{"formula": "Pd in place of one Si atom 2.1 Å below the Sc-terminated ScSi(010) surface", "case": "axes c < a < b", "xc": "BEEF-vdW on rescaled rev-vdW-DF2 geometries", "remark": "the same calculation in rev-vdW-DF2 missed its lab check on pure metals", "reaction energy ΔE for host + Pd(s) → Pd-substituted host + Si(s) [eV]": 0.44}
{"formula": "Co/Si-terminated CoSi2(110) with one Co atom 3.8 Å below the surface replaced by Mg", "xc": "BEEF-vdW on rescaled rev-vdW-DF2 geometries", "remark": "the same calculation in rev-vdW-DF2 missed its lab check on pure metals", "substitution energy ΔE_sub (Mg source: solid Mg, Co sink: bulk ferromagnetic Co) [eV]": 3.12}